Simulation summary

According to r2SCAN+rVV10, a loss peak (mostly the bend of OH bonded to Si) in the infrared difference spectrum (after less before, reacting groups only, field normal to the surface, 20 cm-1 line width) of the step O-H* + SiMe3(OMe) → O-SiMe2(OMe)* + CH4 on a-SiO2 terminated by OH at an areal density of 4.1 nm⁻² (computational cell 1.5 nm² in area) (remark: such values missed their lab check in r2SCAN+rVV10; one small patch, and a learned potential made the glass; the product may have lower forms) has a harmonic frequency ω of 1078 cm-1.
According to DFT (PBEsol), the band of the rock of CH3 bonded to N (the 2nd highest in wavenumber of 3 such; 3 modes per cell) at the reacting site after the step N-H* + Hf(NMe2)4 → N-Hf(NMe2)3* + HNMe2 on β-Si3N4(10-10) covered with NH2 (4.5 nm⁻²) and NH (4.5 nm⁻²) (computational cell 1.3 nm² in area) (remark: such values missed their lab check in r2SCAN+rVV10; the product may have lower forms) has a harmonic vibrational frequency (intensity-weighted average) of 1100 cm-1.